Calculated properties

With transition-state theory on r²SCAN+rVV10, we obtain for MoOCl4 adsorbed on a full inhibitor layer of pyridine (bound by pyridine → C5H4N* + ½ H2; 4.6 per nm²) on clean Mo(110) surface (10 Pa gas pressure, 1.54 nm² cell) (remark: not checked against measurements; each molecule is taken to wait as the bound ion; the adsorbed precursor is ionized, so this holds only at about one per cell; with estimated vibrations) a log10 of the equilibrium fractional coverage of the molecular (non-dissociated) precursor state at 400 °C, ignoring its reactions of 0.0. With HSE06 on r²SCAN geometries, we obtain for an O atom (bonded to 1 In, 1 Ga and 2 Zn; to 1 In, 1 Ga and 1 Zn without the defect; 3.13 Å from the defect) at interstitial H (charge -1; as H on metal; nearest metals In at 1.8 Å, In at 2.5 Å, In at 2.9 Å, In at 3.2 Å and Zn at 3.3 Å) in amorphous InGaZnO_x (In/Ga/Zn molar ratio 2/1/3) (remark: such values missed their lab check; a learned potential made the glass; usually not the lowest form at this charge) an oxygen-17 quadrupolar coupling C_Q of -2.25 MHz. With DFT-r2SCAN, we obtain for iron in an interstitial position in B-Ta2O5 (remark: a lower state may be missing) a Fe site-projected magnetic moment inside the PAW augmentation sphere, defect charge +3 of 4.05 μB, a Fe site-projected magnetic moment inside the PAW augmentation sphere, defect charge +2 of 3.60 μB, a Fe site-projected magnetic moment inside the PAW augmentation sphere, defect charge +1 of 3.20 μB and a Fe site-projected magnetic moment inside the PAW augmentation sphere, defect charge 0 of 2.90 μB. With ωB97M-V//ωB97X-D3(BJ), we obtain for the gas-phase dissociative electron attachment e⁻ + Ru(allyl)Cl(CO)2 → Ru(allyl)(CO)2 + Cl⁻ (remark: not checked against measurements) a thermodynamic energy threshold E_thr at 0 K of -0.51 eV. With r²SCAN on r²SCAN+rVV10 geometries, we obtain for a surface Zn atom (bonded to 3 O, and to N of the adsorbate; 1.6 Å below the adsorbate-free surface's top heavy atom) beside intact adsorbed pyridine on bare a-InGaZnO4 surface (at a coverage of 0.86/nm²) (remark: one small patch, and a learned potential made the glass) a Bader charge on Zn in the ground state of 1.29 e and a Bader charge of Zn with the core hole (hole charge included) of 1.88 e. Calculations on a single Cu adatom at a close-packed step of Rh(100) with transition-state theory on PBEsol (remark: the same calculation in r2SCAN+rVV10 missed its lab check on barriers; the prefactor is assumed, and may be tenfold off) yield an interlayer mass-transport rate per path, exchange mechanism, downward, at 25 °C of 9e-13 s⁻¹, an interlayer mass-transport rate per path, exchange mechanism, downward, at 100 °C of 7.9e-08 s⁻¹, an interlayer mass-transport rate per path, exchange mechanism, downward, at 250 °C of 0.034 s⁻¹ and an interlayer mass-transport rate per path, exchange mechanism, downward, at 400 °C of 46 s⁻¹. Calculations on a surface N atom (bonded to 2 H and Si, and to Ga of the adsorbate; donating an H bond to N; level with the adsorbate-free surface's top heavy atom) beside the adsorbed product of the step N-H* + GaEt3 → N-GaEt2* + C2H6 on β-Si3N4(0001) with 6.0 NH2 and 6.0 NH per nm² (coverage 0.67 per nm²) with r²SCAN+rVV10 (remark: the product may have lower forms) yield a N–H bond length of 1.02 angstrom, a N–Si bond length of 1.77 angstrom, a nitrogen–gallium bond distance to the adsorbate of 2.11 angstrom and a r(H···N) as hydrogen-bond donor of 2.02 angstrom. With RPBE, we obtain for atomic N adsorbed on Ru(0001), with a quarter layer of O in hcp hollows (2×2) (coverage 0.99 per nm²) a minimum N-Ru distance between adsorbate N and surface Ru of 1.89 angstrom. With r²SCAN on HSE06 geometries, we obtain for Cu on Si's site in α-quartz SiO2 (space group P3221) (charge +1, spin 2, about C2 symmetry, nucleus: O with 1 Si at 1.69 Å and 1 Cu at 1.98 Å, 1.98 Å from the atom with the most spin, mean of 2 alike) (remark: a lower, rearranged state exists) an oxygen-17 quadrupole coupling constant (QCC) of -11.7 MHz and a Voronoi atomic spin population ρ of 0.846 electrons. With r²SCAN+rVV10, we obtain for an unsupported 8-cation-layer slab model of the (0001) surface of α-Al2O3 (corundum, R-3c) (orientation referred to a 4.8 Å × 4.8 Å × 13.0 Å cell, in-plane strain ε_xx = ε_yy = -2%, uncovered faces) (remark: this method missed its lab check) an interlayer relaxation between cation layers 1 and 2 relative to the bulk (numbered from the surface, averaged over both faces) of -19.4 %, an interlayer relaxation between cation layers 2 and 3 relative to the bulk (numbered from the surface, averaged over both faces) of 3.0 %, an interlayer relaxation between cation layers 3 and 4 relative to the bulk (numbered from the surface, averaged over both faces) of 0.3 % and an interlayer relaxation between cation layers 4 and 5 relative to the bulk (numbered from the surface, averaged over both faces) of -0.3 %. Calculations on the gas-phase dissociative ionization e⁻ + HfCl3I → HfCl2I⁺ + Cl + 2 e⁻ with PBE0-D3(BJ)//ωB97X-D3(BJ) (remark: not checked against measurements) yield a thermodynamic energy threshold E_thr at 0 K of 12.75 eV. Calculations on the gas-phase reaction Ba(OH)2 → Ba(OH) + OH with a collision-limit estimate on r²SCAN-D4//PBE0-D3(BJ) (remark: not checked against measurements) yield a log10 k_∞ (s⁻¹), upper bound, 200 °C of -31.2, a log10 k_∞ (s⁻¹), upper bound, 300 °C of -22.9 and a log10 k_∞ (s⁻¹), upper bound, 400 °C of -17.0. With binary-encounter-Bethe (BEB) theory on Hartree-Fock orbitals with an ωB97M-V threshold, we obtain for gaseous FSO3H (name: fluorosulfonic acid) a maximum total ionisation cross section by electron impact of 6.95 Å². Calculations on a supported Sb_3 cluster on a single layer of WS2 (most stable three-dimensional or standing geometry) with r²SCAN+rVV10 (remark: the heaped form may be barely stable, or a saddle) yield a minimum Sb–Sb distance within the cluster of 2.63 angstrom, a closest contact with a surface S atom of 2.59 angstrom, a sum of the Bader charges of the cluster atoms of 0.17 e, a total Hirshfeld spin moment of the cluster of 0.8 μB and an adhesion energy relative to the free cluster frozen in its supported geometry (positive = bound) of 0.55 eV. With DFT (LDA), we obtain for perovskite CaTiO3 with 2 La for Ca and 2 Ga for Ti in 8 formula units (one quasi-random cell, stress-free, space group Pm, pseudocubic axes a ≤ b ≤ c) (remark: the same calculation in PBEsol on the r2SCAN+rVV10 structure missed its lab check) an ion-clamped dielectric constant in the a direction of 5.83, an ε_∞ (E ∥ b) of 5.83 and an electronic (ion-clamped) permittivity along c of 5.70. Calculations on the reaction CH3C* → CH3* + C* on Si-terminated HfSi(210) (axes b < c < a) with harmonic transition-state theory on rev-vdW-DF2 (remark: this method missed its lab check on barriers) yield a log10 k_f(200 °C) in s⁻¹ of -7.2, a log10 k_f(300 °C) in s⁻¹ of -3.6 and a log10 k_f(400 °C) in s⁻¹ of -1.0. With harmonic transition-state theory on r²SCAN+rVV10//rev-vdW-DF2, we obtain for the reaction Ni(EtCp)* → Ni(cyclo[C(CHCH3)CHCHCHCH])* + H* on Ni(111) (remark: the same calculation in rev-vdW-DF2 missed its lab check on barriers) a log10 k_f(200 °C) in s⁻¹ of 5.2, a log10 k_f(300 °C) in s⁻¹ of 6.5, a log10 k_f(400 °C) in s⁻¹ of 7.4 and a log10 of the reverse reaction rate per site in s⁻¹ at unit coverages and 300 °C of 5.9. With HISS, we obtain for substitutional gallium in C (space group Fd-3m, no. 227) (total magnetic moment 1 μB for q = 0 and 0 μB for q = -1) (remark: such barriers missed their lab check, and real ones can be far lower) a Marcus barrier for hole capture in charge state -1 of 0.73 eV. Calculations on L12 NbZn3 (space group Pm-3m, no. 221) (r2SCAN-optimized geometry) with r²SCAN+SOC yield a Fermi velocity averaged over the Fermi surface of 6.49 ×10⁵ m/s. Calculations on a free-standing (-111) film of 6 cation layers cut from monoclinic (P21/c) HfO2 (2×1 cell, bare) with one-shot HSE06 on r²SCAN+rVV10 orbitals and geometries (remark: this method missed its lab check; the k-mesh can miss a band edge) yield a bulk-referenced ionization potential (average of the two surfaces) of 8.02 eV. With HSE06 on r²SCAN geometries, we obtain for an O atom (bonded to 1 In, 1 Ga and 3 Zn; to 1 Ga and 3 Zn without the defect; 3.02 Å from the defect) at an O vacancy (charge 0; the missing O was bonded to 1 In, 2 Ga and 1 Zn; nearest metals In at 1.7 Å, Ga at 2.0 Å, Zn at 2.1 Å, Ga at 2.2 Å and In at 3.7 Å) in amorphous InGaZnO_x (In/Ga/Zn molar ratio 3/1/2) (remark: such values missed their lab check; a learned potential made the glass; it may ionize in a larger cell) an oxygen-17 quadrupolar coupling C_Q of 2.36 MHz. With r²SCAN+rVV10 on rescaled rev-vdW-DF2 geometries, we obtain for Mg-substituted Pt(111) (one host atom replaced in the top layer) (remark: the same calculation in rev-vdW-DF2 missed its lab check on pure metals) an energy to replace one platinum atom with magnesium using the elemental solids as reservoirs of -2.49 eV and an impurity segregation energy, E(this site) − E(same site type 4.6 Å deep) of 0.20 eV. With HSE06//r²SCAN+rVV10, we obtain for initially bare anatase TiO2(101), after replacing 5.2 O per nm² by 2 F each (1.16 nm² cell) a HOMO level of the slab relative to vacuum of -10.44 eV and a lowest empty electronic level of the slab, measured from vacuum of -6.57 eV. With r²SCAN+rVV10, we obtain for the reaction O-H* + Ru(tmm)(CO)3 → O-Ru(CO)3(tmm·H)* (Ru(tmm)(CO)3 = tricarbonyl(trimethylenemethane)ruthenium) at a full inhibitor layer of acetic acid (bound by AcOH + OH* → C2H3O2* + H2O; 5.6 per nm²), less one molecule per cell, on Cu2O(100) with a bridging OH density of 5.6 nm⁻², as a model of the native oxide on Cu (supercell area of 1.43 nm²) (remark: not checked against measurements; other bonds change too) a transition-state energy relative to the separated reactants of 1.09 eV, a ΔE‡ (from the adsorbed state) of 1.80 eV, an inhibitor-induced shift in transition-state energy (inhibited minus uninhibited surface, each at its best site) of 0.90 eV and an energy change of reaction from isolated reactants to adsorbed products of 0.51 eV. Calculations on an adatom of Cu on free-standing monolayer h-BN with r²SCAN+rVV10 (remark: the conduction band edge is a weakly bound state; such values missed their lab check) yield a (0/+) donor level below the conduction band of 4.50 eV and a (-/0) acceptor level below the conduction band of 1.12 eV. With B2GP-PLYP-D3(BJ)//ωB97X-D3(BJ), we obtain for the gas-phase dissociative electron attachment e⁻ + BH2(OEt) → BH(OEt) + H⁻ (remark: not checked against measurements) a thermodynamic energy threshold E_thr at 0 K of 3.85 eV. With r²SCAN-D4/SMD//B3LYP-D4, we obtain for the aqueous cleavage of the Si-O bond of Si(C3H7)(OH)2-OSiH3 (a cluster model of a low-k film or a silane's monolayer) by HF2⁻ (3 added explicit waters, c(etchant) = 1 mol/L, along the associative path) (remark: this method missed its lab check; a lower path may exist) a Δ‡G at 25 °C (greatest increase from the reactants or any preceding local minimum) of 55.0 kJ/mol and a log10 of the per-bond transition state theory rate in s⁻¹ at 25 °C in 1 M etchant of 3.1. With vdW-DF2, we obtain for Hf(NEt2)4 adsorbed on bare W(110) (adsorbed as the whole molecule, 0.67 per square nanometre) (remark: the same calculation in r2SCAN+rVV10 missed its lab check) an adsorption energy E_ads (negative = exothermic) of -0.72 eV. Calculations on Au on Si's site in CoSi2 (space group Fm-3m) (rich limits set by the pure elements or spontaneous vacancies, ignoring other compounds) with DFT-r2SCAN (remark: not checked against measurements) yield an Au impurity formation energy in the Co-rich limit, referenced to bulk Au of 1.71 eV and an Au impurity formation energy in the Si-rich limit, referenced to bulk Au of 2.33 eV. With r²SCAN+rVV10, we obtain for the 180° domain wall on the (11-20) plane in wurtzite GaP (inversion domain boundary of armchair type, -3% equibiaxial strain ⊥ c) a d_mean(Ga) inside a domain of 2.318 angstrom, a Ga mean bond length (domain wall) of 2.308 angstrom and an average bond distance around Ga in the transition state of domain-wall migration of 2.301 angstrom. Calculations on the 180° domain wall on (10-10) in wurtzite AgI (the zigzag inversion boundary IDB*, at -3% biaxial strain across the polar axis) with DFT-PBEsol (remark: not checked against measurements; a lower form on the path isn't counted) yield an areal energy barrier for rigid domain-wall motion by one step of 92.3 mJ/m². Calculations on the pre-reaction adduct of MoOF4 with SiH3NHSiH3 on the gas-phase route to MoO(N(SiH3)2)F3 + HF (singlet; second reactant: a molecular model of an imide bridge; surface modeled: silicon nitride) with ωB97X-D3(BJ) yield a molar entropy at 298 K and 1 bar referenced to the isolated reactants of -186.2 J/(mol K) and a Hirshfeld charge of the first reactant fragment of -0.08 e.